Computed values

* rhombohedral Hf2InLiO6 (space group R3), [0001] axis strained uniaxially by +2%: PBEsol lattice constant a 5.357 Å, lattice constant c 14.73 Å, density 7.821 g/cm³, mean distance to the nearest neighbour 2.041 Å, shortest distance from O to its first shell of neighbours 2.020 Å, longest distance from O to its first shell of neighbours 2.250 Å
* orthorhombic ordered Ge0.5Si0.5O2 (space group P21212), at 2 GPa: PBE lattice constant a 4.232 Å, lattice constant b 4.687 Å, lattice constant c 5.251 Å, density 5.251 g/cm³, mean distance to the nearest neighbour 1.823 Å, shortest distance from Si to its first shell of neighbours 1.796 Å